{"formula": "Ni8GaSi2", "sg": "#12", "xc": "DFT (r2SCAN)", "average Ni Bader charge [e]": -0.19, "average Ga Bader charge [e]": 0.39, "average Si Bader charge [e]": 0.58}
{"formula": "PuOs2", "sg": "#227", "xc": "DFT (r2SCAN)", "Re εr at 633 nm wavelength": -15, "imaginary relative permittivity (2nk) at 633 nm": 37}
{"formula": "Ti3Ni2Cu3", "sg": "#189", "xc": "DFT (r2SCAN)", "imaginary part of the dielectric constant due to interband transitions at 0.5 eV": 58, "imaginary part of the dielectric constant due to interband transitions at 0.75 eV": 49, "imaginary part of the dielectric constant due to interband transitions at 1 eV": 52, "imaginary part of the dielectric constant due to interband transitions at 1.25 eV": 32, "imaginary part of the dielectric constant due to interband transitions at 1.5 eV": 31, "imaginary part of the dielectric constant due to interband transitions at 2 eV": 22}
{"formula": "CuTaO3", "sg": "Pnma", "xc": "DFT (r2SCAN)", "electron mass parallel to the a-axis [m0]": 0.54, "conduction-band effective mass along b [m0]": 0.64, "electron mass parallel to the c-axis [m0]": 0.86}